DFT results

tetragonal RhIr2Mg3 (P4/mmm) by r2SCAN meta-GGA -> density 10.51 g/cc, average distance from each atom to its closest neighbor 2.675 Å, lattice constant a 3.086 Å, c-axis length 9.301 Å, Ir-site bond length averaged over the 14 nearest neighbours 2.855 Å
tetragonal zirconium diselenide (I-42d) by r2SCAN meta-GGA -> density 4.047 g/cc, average distance from each atom to its closest neighbor 2.539 Å, lattice constant a 6.051 Å, c-axis length 11.17 Å, Zr-site bond length averaged over the 4 nearest neighbours 2.539 Å; vs measured: ZrSe2 (P-3m1): density = 5.47 g/cm³
MgB2O4 (C2/c) by r2SCAN meta-GGA -> density 3.333 g/cc, average distance from each atom to its closest neighbor 1.549 Å, cell length b 5.597 Å, c-axis length 4.439 Å, β (conventional cell) 108.1 deg, Mg-site bond length averaged over the 4 nearest neighbours 2.046 Å
Ti2Sn (P63/mmc) by r2SCAN meta-GGA -> density 6.540 g/cc, average distance from each atom to its closest neighbor 2.757 Å, lattice constant a 4.730 Å, c-axis length 5.621 Å, Sn-site bond length averaged over the 11 nearest neighbours 2.931 Å; vs measured: a = 4.653, c = 5.7 Å (Ni2In type)
tetragonal BaY4Ca (P4/mmm) by GGA-PBEsol -> density 4.191 g/cc, average distance from each atom to its closest neighbor 3.509 Å, lattice constant a 3.650 Å, c-axis length 15.86 Å, Y-site bond length averaged over the 14 nearest neighbours 3.849 Å
tetragonal Hf3ScTi4As4 (I4mm) by r2SCAN meta-GGA -> density 8.565 g/cc, average distance from each atom to its closest neighbor 2.693 Å, lattice constant a 5.288 Å, c-axis length 14.86 Å, As-site bond length averaged over the 9 nearest neighbours 2.727 Å
tetragonal SnGe3Te8 (P-4) by GGA-PBEsol -> density 5.667 g/cc, average distance from each atom to its closest neighbor 2.619 Å, c-axis length 11.23 Å, Te-site bond length averaged over the 2 nearest neighbours 2.650 Å
cubic hydrogen (Pa-3) by HSE06+D3 (remark: doubtful: the pseudopotential, basis or grid may have caused an error) -> density 0.158 g/cc; vs measured: H2 (solid, P63/mmc): density = 86.71 kg/m³, or 0.08671 g/cm³ (13.957 K, normal hydrogen, at triple point)
cubic PbNbO3 (Pm-3m) by GGA-PBEsol -> density 8.773 g/cc, average distance from each atom to its closest neighbor 2.187 Å, lattice constant a 4.039 Å, Pb-site bond length averaged over the 12 nearest neighbours 2.856 Å
cubic Sc4As3N (Pm-3m) by r2SCAN meta-GGA -> density 4.689 g/cc, average distance from each atom to its closest neighbor 2.646 Å, lattice constant a 5.292 Å, avg. distance from N to its 6 NNs 2.646 Å, avg. distance from As to its 6 NNs 2.646 Å
Ti2PtIn (P4/mmm) by GGA-PBEsol -> density 10.19 g/cc, average distance from each atom to its closest neighbor 2.820 Å, lattice constant a 3.988 Å, c-axis length 4.155 Å, Pt-site bond length averaged over the 12 nearest neighbours 2.860 Å
triclinic Rb2LuGaBr3Cl3 (P1) by GGA-PBEsol -> density 3.885 g/cc, average distance from each atom to its closest neighbor 2.789 Å, lattice constant a 7.381 Å, cell length b 7.686 Å, c-axis length 7.780 Å, avg. distance from Br to its 2 NNs 2.877 Å